Calculated properties

[Stillinger-Weber (force field)] cubic Cd4TeSe3 in P-43m: θD from elastic constants = 234.8 K
[r2SCAN+SOC] trigonal B6N3SbP2 in P31m: enthalpy of formation = 0.12 eV/atom
[DFT-PBE] rhombohedral GaAl3O6 in R3, neutral v_Al (site 3 of 3), supercell size: 40 atoms: total magnetization of the cell = 3 μ_B, maximum site-projected spin moment = 0.362 μ_B
[optB88-vdW] tetragonal BaLaGaO4(100) slab in I4mm, film 6.0 angstroms in thickness: ionization energy = 3.99 eV
[PBE0@PBE] alpha-quartz GeO2(0001) slab, film 7.6 angstroms in thickness: ionization energy = 10.02 eV
[r2SCAN+rVV10] AlB2-type MgB2 in P6/mmm, neutral H_i, supercell size: 24 atoms: N(E) within ~0.4 eV of EF = 0.187 states/eV per atom
[PBEsol+D3(BJ)] rhombohedral MgZnSe2(10-10) slab in R-3m, film 4.4 angstroms in thickness: ionization energy = 4.57 eV
[DFT-PBEsol] K2WCl6 in Fm-3m (remark: doubtful: it includes the strain energy of another functional's geometry): enthalpy of formation = -1.37 eV/atom [measured: formation enthalpy = -1380 kJ/mol (single crystal, 298 K)]
[rev-vdW-DF2] cubic MgAg2Al(110) slab in Fm-3m, film 4.6 angstroms in thickness: N(E) within ~0.2 eV of EF = 0.292 states/eV per atom
[DFT (LDA)] OsS2 in Pnnm, (100) surface, 9.0 Å film (remark: doubtful: it includes the strain energy of another functional's geometry): surface energy σ = 2.53 J m-2
[MACE-MPA-0 (machine-learned potential)] cubic TaTi(110) slab in Pm-3m, film 9.3 angstroms in thickness: surface energy σ = 1.72 J m-2
[DFT-PBEsol] tetragonal Hf3ZrO8 in I-42m, substitutional vanadium on the Hf site (site 2 of 2), site fraction 1/6: total magnetization of the cell = 0.999 μ_B, maximum site-projected spin moment = 0.924 μ_B
[DFT-r2SCAN] Nb2Cr2CN in P4mm: volume per atom = 11.3 Å³/atom
[DFT-r2SCAN] 2H-Ag(0001) slab, film 7.1 angstroms in thickness (remark: doubtful): work function Φ = 4.48 eV [measured: Ag (phase not stated): work function = 4.46 eV (average of literature values)]
[SevenNet-0+D3(BJ) (machine-learned potential)] α-V2O5(010) slab, film 11.6 angstroms in thickness: surface energy σ = 0.74 J m-2
[GFN1-xTB (tight binding)] GeSi14C in P3m1: N(E) within ~0.4 eV of EF = 0.092 states/eV per atom
[DFT (LDA)] trigonal CdZn5S2O4 in P3m1: enthalpy of formation = -1.22 eV/atom
[SevenNet-0 (machine-learned potential)] NbMoS2Se2 in P-6m2, Fe substituting for Mo, 1 in 4 (remark: doubtful: it includes the strain energy of another functional's geometry): substitution energy = 2.05 eV
[DFT-PBE] orthorhombic PtNiAl2(110) slab in Pmmm, film 8.5 angstroms in thickness: average distance from each atom to its closest neighbor = 2.512 angstrom, slab thickness d between the centres of the outermost atoms = 6.498 angstrom, minimum nearest-neighbour distance = 2.416 angstrom
[PBE+D3] rhombohedral RbLaO2(11-20) slab in R-3m, film 7.5 angstroms in thickness: ionization energy = 3.15 eV
[DFT-PBE] Cu3Au-type PdAu3: N(E) within ~0.4 eV of EF = 0.391 states/eV per atom, intraband plasma frequency ωp (isotropic average) = 6.883 eV, ρ0λ averaged over transport directions = 9.976 10⁻¹⁶ Ω m²
[DFT-PBE] monoclinic B4N3P in Cm, O_N (site 2 of 3), site fraction 1/15: N(E) within ~0.4 eV of EF = 0.177 states/eV per atom
[DFT-r2SCAN] tetragonal Sr2ZrSnO6 in I4/m, N_O (6-fold site), 16.7% N doping: total magnetization of the cell = 1 μ_B
[PBE0@PBE] rhombohedral SnZnTe2 in R3m, freestanding sheet, 2-layer (remark: doubtful): electron affinity (EA) = 3.31 eV
[DFT-HSE06] tetragonal Mg5S3Te2(100) slab in I-4m2, film 4.3 angstroms in thickness: theoretical band gap = 2.63 eV
[DFT-PBEsol] orthorhombic MoNiCuAl in Pmmm, Ga_Al, 25% Ga doping: length of lattice vector a = 3.646 angstrom, lattice parameter b = 3.714 angstrom, unit-cell edge length c = 3.794 angstrom, average distance from the dopant site to its 12 nearest neighbors = 2.638 angstrom, relative change in mean atomic volume = 0.024 %
[DFT-HSE06] β-Ge3N4 in P63/m, neutral N vacancy (site 2 of 2), 28-atom cell (remark: doubtful): total magnetization of the cell = 0.250 μ_B, maximum site-projected spin moment = 0.036 μ_B
[rVV10] trigonal Ge2SbGaTe5 in P3m1, neutral Ge_Sb, relative to the pure elements, supercell of 36 atoms: defect formation energy = 0.06 eV
[DFT-PBEsol] rhombohedral Zn5S3Se2(11-20) slab in R3m, film 5.8 angstroms in thickness: theoretical band gap = 2.41 eV
[DFT-r2SCAN] Li2VO3 in Cc, (010) surface, 8.5 Å film: theoretical band gap = 0.45 eV
[DFT-PBEsol] orthorhombic HfSiO4 in Cmmm, neutral v_O (next to 1 Hf and 2 Si), supercell size: 24 atoms: theoretical maximum bandgap in the neighbourhood of the Fermi energy = 1.992 eV, theoretical gap between the highest occupied and lowest unoccupied levels = 0.221 eV [measured: undoped HfSiO4 (amorphous): band gap = 6.0 eV]
[DFT-PBEsol] rhombohedral InAlAs2 in R3m, Sn_As (next to 1 Al and 3 In), 25% Sn doping (remark: doubtful): total magnetization of the cell = 0.253 μ_B, maximum site-projected spin moment = 0.151 μ_B